Simulation summary

Within rev-vdW-DF2, the reaction Si2H6* → SiH3SiH2* + H* on Ru(0001) precovered with 11.8 Si per nm² (1.02 nm² cell) (remark: not checked against measurements; the surface itself rearranges; the layer rearranges into a lower form than its reference; the layer has a lower arrangement that the search missed) is found to have a reaction energy (each species adsorbed separately) of -1.55 eV.

Zn-doped anatase TiO₂ with 1 Zn on the Ti sublattice and 2 H at interstitial sites per 8 f.u. (most stable arrangement identified, P1 cell fully relaxed at 0 GPa, ideal anatase axis convention with a ≤ b) was studied in PBEsol on r2SCAN+rVV10 geometries (remark: this method missed its lab check), where its optical permittivity along a equals 6.50, its optical permittivity along b equals 6.50 and its optical permittivity along c equals 5.62.

gaseous GaMe(tBu)⁺ (singlet, cation of: (tert-butyl)(methyl)gallium) was studied in ωB97X-D3(BJ), where its shortest Ga-C distance (center to ligand) equals 1.916 Å, its longest Ga-C distance (center to ligand) equals 1.955 Å and its C-Ga-C angle equals 180 degrees.

gaseous SnMe3(SiMe3) (name: trimethyl(trimethylsilyl)tin) was studied in B2GP-PLYP-D3(BJ)//ωB97X-D3(BJ) (remark: not checked against measurements; the ion is at best metastable), where its adiabatic electron affinity equals -0.62 eV and its anion vertical detachment energy equals 0.52 eV.

a Si vacancy near the interface of SiO2 on the polar faces of 4H-SiC (3.8 Å into the 4H-SiC from interface 2, the C face, (000-1), of 4H-SiC against SiO2, at a site bonded to 4 C) was studied in hybrid DFT (HSE06) (remark: one site in one model; one charge is only metastable; this method missed its lab check), where its transition level above valence band of 4H-SiC (-3/-4) equals 3.46 eV, its transition level below conduction band of 4H-SiC (-3/-4) equals -0.32 eV, its transition level above valence band of amorphous SiO2 (-3/-4) equals 5.86 eV and its transition level below conduction band of amorphous SiO2 (-3/-4) equals 1.61 eV.

A Xe atom (no bond to the surface) of reacted XeF2 (split into Xe (with no bond to the surface) and 2 × F (on Si)) on amorphous Si3N4 with 4.3 NH2 and 4.3 NH per nm² (coverage 0.86 per nm²) was studied in r2SCAN ΔSCF on r2SCAN+rVV10 geometries (remark: not checked against measurements; one small patch, and a learned potential made the glass; the surface is metastable, as it has a lower form; other products may be lower), where its core-level Xe 3d5/2 binding-energy shift (relative to Xe bonded to 2 F in gaseous XeF2) equals -4.52 eV, its initial-state part of the Xe 3d5/2 shift (relative to Xe bonded to 2 F in gaseous XeF2) equals -3.80 eV and its final-state (screening) part of the Xe 3d5/2 shift (relative to Xe bonded to 2 F in gaseous XeF2) equals -0.72 eV.

the transition state of the gas-phase abstraction Ni(acac)2 + CH3 → Ni(CH3C(O)CHC(CH2)O)(acac) + CH4 (quartet path; acac: acetylacetonate) was studied in ωB97X-D3(BJ), where its C-H distance (breaking bond) equals 1.29 Å, its C-H Mayer bond order (breaking bond) equals 0.56, its C-H distance (forming bond) equals 1.40 Å and its C-H Mayer bond order (forming bond) equals 0.49.

gaseous Mo(EtCp)(CO)2 (name: dicarbonyl(ethylcyclopentadienyl)molybdenum) was studied in ωB97X-D3(BJ), where its zero-point energy equals 4.316 eV.

The reaction Si-H + HF → Si-F + H2 of one molecule with one Si-H bond in hydrogenated amorphous silicon carbonitride (SiCN:H) with 21% H (modelled as Si46N32C26H28) (at one 1.49 Å bond picked as typical, with the attacked Si bonded to H at 1.49, N at 1.87, C at 1.88 and C at 1.98 Å, and the leaving H to 1 Si) was studied in r2SCAN on r2SCAN+rVV10 geometries (remark: the same calculation in r2SCAN+rVV10 missed its lab check on reaction energies; the glass is a bond-switching model; this glass's gap and easiest reactions may be those of defects), where its reaction energy (from the free gas and the empty glass, with the by-product removed to the gas, negative if favourable) equals -1.48 eV.

Within optB88-vdW//rev-vdW-DF2, the reaction CHC(O)CHC* → CCHCO* + CH* on Mo(110) (remark: the same calculation in rev-vdW-DF2 missed its lab check) is found to have an activation barrier from the adsorbed reactant of 0.68 eV.

A Si atom (bonded to 4 Cl) of intact adsorbed SiCl4 on bare RuAl(110) (coverage 1.00 per nm²) was studied in PBEsol ΔSCF on r2SCAN+rVV10 geometries (remark: not checked against measurements; at best metastable, as a reacted form is lower), where its core-level Si 2p3/2 binding-energy shift (relative to Si bonded to 4 Cl in gaseous SiCl4, after adding the adsorbate-free surface's work function) equals -2.03 eV.

gaseous SiS2 (name: silicon disulfide) was studied in r2SCAN-D4//ωB97X-D3(BJ) (remark: not checked against measurements), where its vertical electron affinity equals 0.68 eV, its adiabatic electron affinity equals 1.92 eV and its anion vertical detachment energy equals 2.72 eV.

Within DFT (r2SCAN), the (111) surface of silicon carbide (space group F-43m, cubic) (20.1 Å slab cleaved between layers 1.89 Å apart to expose Si and C on opposite faces, positions optimized in the 1×1 cell, carbon lying 0.61 Å below the highest atom of the silicon face) (remark: may depend on the slab's thickness) is found to have an outward displacement from the bulk site of 0.01 Å, a lateral displacement from the bulk site of 0.00 Å, a Bader charge of -2.74 e, a shortest C-Si distance of 1.881 Å and an atomic magnetic moment of 0.09 μB.

Within DD-r2SCAN, a vacancy of O next to interstitial H in ZrSiO4 (space group I41/amd) (in its lowest form at each charge) (remark: not checked against measurements) is found to have a transition level above valence band (-1/-2) of 6.35 eV, a pressure coefficient of the transition level's height above the valence band (-1/-2) of 23 meV/GPa and a pressure coefficient of the transition level's depth below the conduction band (-1/-2) of 4 meV/GPa.

An O atom (bonded to 4 Zn at 1.88 to 2.00 Å) in amorphous oxide with a metal composition of In:Ga:Zn = 1:3:6 (quenched, defect-free, sample ID 4) was studied in DFT (r2SCAN) (remark: such values missed their lab check; a learned potential made the glass), where its quadrupole coupling C_Q of ¹⁷O equals -2.26 MHz and its field-gradient asymmetry η equals 0.15.

Within r2SCAN+rVV10, HfI₄ adsorbed on α-cristobalite SiO₂(101) with a mixed termination of 2.4 trimethylsiloxy and 2.4 OH nm⁻² (coverage 0.61 × 10¹⁴ cm⁻², molecular state) (remark: distant slab atoms move, so it may depend on the cell's size; one of several forms of this termination) is found to have a shortest nonbonded distance from adsorbate Hf to surface H of 3.13 Å and a largest change in Hf-I bond length on adsorption of 0.010 Å.

Tetrakis(dimethylamido)hafnium adsorbed on a full inhibitor layer of butylamine (bound by BuNH2 + OH* → C4H10N* + H2O; 4.2 per nm²) on amorphous HfO₂ surface bearing 6.7 OH groups per nm² (1.19 nm² periodic slab model) was studied in transition-state theory on ωB97M-V//r2SCAN+rVV10 (remark: not checked against measurements; one patch of a glass that a learned potential made; with estimated vibrations), where its log10 of the rate constant of molecular desorption in s⁻¹ (150 °C) equals 10.3 and its log10 of the rate constant of molecular desorption in s⁻¹ (250 °C) equals 12.0.

MgAlSi (space group Pnma, orthorhombic) ((010)-oriented single crystal, current in the (010) plane at 90° to [100], completely diffuse boundary scattering at the surfaces) was studied in r2SCAN + a Boltzmann size-effect model (remark: not checked against measurements; its bulk resistivity comes from a calculation that missed its lab check), where its square-wire resistivity at 295 K (5 nm wide) equals 34.4 μΩ cm, its square-wire resistivity at 295 K (10 nm wide) equals 23.0 μΩ cm and its square-wire resistivity at 295 K (20 nm wide) equals 16.7 μΩ cm.

Within r2SCAN+rVV10//rev-vdW-DF2, the elementary step Al(CH₃)₂F* + * → Al(CH₃)F* + CH₃* on Al-terminated Al₃Ti(110) (remark: this method puts whole depositions too far uphill) is found to have a reaction energy (each species adsorbed separately) of 0.09 eV.

the gas-phase dissociation W(NO)⁻ → W⁻ + NO was studied in ωB97M-V//ωB97X-D3(BJ) (remark: not checked against measurements; a ground state's spin is unsure; spin-contaminated), where its dissociation energy at 0 K equals 3.40 eV.

Within ωB97X-D3(BJ), gaseous SiH(NMe2)3⁺ (doublet, cation of: tris(dimethylamino)silane (3DMAS)) is found to have a zero-point energy of 7.034 eV.

Phosphorus substituting for yttrium in YAG (YAG) (space group Ia-3d, cubic) was studied in DD-RSH-CAM, where its distance from the P atom to its nearest neighbour, O (charge +2) equals 1.51 Å, its displacement of the P atom from the lattice site (charge +2) equals 1.11 Å, its distance from the P atom to its nearest neighbour, O (charge 0) equals 1.64 Å and its displacement of the P atom from the lattice site (charge 0) equals 0.88 Å.

wurtzite Al₀.₆₇Sc₀.₃₃N doped with 16.7% Y on the cation sites ((0001)-oriented film at +3% biaxial strain, single Al₂₄Sc₁₆Y₈N₄₈ special quasirandom structure) was studied in r2SCAN+rVV10 (remark: not checked against measurements), where its lattice constant a equals 3.506 Å and its lattice constant c equals 4.767 Å.

Within scalar-relativistic LDA, an isolated pair of neutral He and As atoms (lowest electronic state found, head-on collision, by centre-of-mass energy) (remark: not checked against measurements) is found to have a distance of closest approach (at 1000 eV) of 0.2315 Å and a distance of closest approach (at 3000 eV) of 0.1318 Å.

Within DFT (r2SCAN), fluorine substituting for oxygen next to nitrogen substituting for oxygen in cubic indium oxide (most favourable atomic arrangement for each defect charge) (remark: not checked against measurements) is found to have a lowest principal value of the elastic dipole (positive if it expands the crystal) (charge 0) of 3.2 eV, a middle principal value of the elastic dipole (positive if it expands the crystal) (charge 0) of 4.3 eV and a highest principal value of the elastic dipole (positive if it expands the crystal) (charge 0) of 5.2 eV.

Within r2SCAN with semicore states, an O atom (bonded to 3 In at 2.06 to 2.27 Å) in a-InZnO (In:Zn = 5:1) (quenched, defect-free, sample ID 2) (remark: such values missed their lab check; a learned potential made the glass) is found to have a quadrupole coupling C_Q of ¹⁷O of 5.40 MHz.

Within r2SCAN on rescaled PBEsol geometries, a free-standing (10-10) slab, 0.43 nm thick, of cobalt (space group P6₃/mmc, hexagonal) (atomic layers: 4, termination: Co (both surfaces), as-cut outer layer spacing: 0.71 Å) (remark: not checked against measurements) is found to have an excess energy over the bulk crystal (0 K) of 0.717 eV/atom and an excess energy per nominal surface area (0 K) of 2.32 J/m².

an isolated pair of neutral As and W atoms (lowest electronic state found, head-on collision, by centre-of-mass energy) was studied in scalar-relativistic ωB97M-V (remark: not checked against measurements), where its distance of closest approach (at 300 eV) equals 0.899 Å, its distance of closest approach (at 1000 eV) equals 0.669 Å and its distance of closest approach (at 3000 eV) equals 0.4942 Å.

Within DFT (r2SCAN), the fcc Rh(111) / Pd3Si-terminated Fe2P-type Pd2Si(0001) junction (listed from the bottom up, matched at 16:3 surface cells, strained by up to 2.1%, each crystal's close-packed rows turned from the last one's by 21°) (remark: an idealized interface; a lower structure may exist) is found to have an interlayer spacing (between the lower Rh and the upper Pd2Si) of 2.18 Å, a shortest Rh-Si distance (between the lower Rh and the upper Pd2Si) of 2.27 Å and a shortest Rh-Pd distance (between the lower Rh and the upper Pd2Si) of 2.65 Å.

the reaction H₂* + F* → HF* + H* on Rh(111) was studied in rev-vdW-DF2 (remark: this method missed its lab check), where its activation barrier from the separately adsorbed reactants equals 0.19 eV.

Within DFT (r2SCAN), V_O + 2 F near the a-HfO₂/a-In₂O₃ interface (distance from interface 1 into the amorphous HfO₂: 1.0 Å) (remark: one site in one model; a lower structure may be missing; not checked against measurements) is found to have a binding energy (positive if bound) relative to 2 separate atoms of interstitial F 5.1 Å into the amorphous HfO2 (Fermi level at the VBM of amorphous In2O3) of 3.54 eV, a binding energy (positive if bound) relative to 2 separate atoms of interstitial F 5.1 Å into the amorphous HfO2 (Fermi level at mid-gap of amorphous In2O3) of 3.54 eV and a binding energy (positive if bound) relative to 2 separate atoms of interstitial F 5.1 Å into the amorphous HfO2 (Fermi level at the CBM of amorphous In2O3) of 3.54 eV.

The reaction [C4H9O3P]H* + RuCp2 → [C4H9O3P]Ru(C5H5)* + CpH (RuCp2 = bis(cyclopentadienyl)ruthenium) at a full inhibitor layer of butylphosphonic acid (bound by BuPO3H2 → PC4H10O3* + ½ H2; 5.6 per nm²), less one molecule per cell, on bare TiN(100) (1.78 nm² cell, gas at 10 Pa) was studied in transition-state theory on r2SCAN+rVV10 (remark: not checked against measurements; with estimated vibrations), where its Arrhenius activation energy of the reaction from the adsorbed state (250 °C) equals 2.74 eV, its log10 of the prefactor of the reaction from the adsorbed state in s⁻¹ (250 °C) equals 12.8, its log10 of the rate constant of the reaction from the adsorbed state in s⁻¹ (250 °C) equals -13.6, its log10 of the reverse rate constant in s⁻¹ (250 °C) equals 12.5 and its log10 of the reaction probability per collision (250 °C) equals -25.0.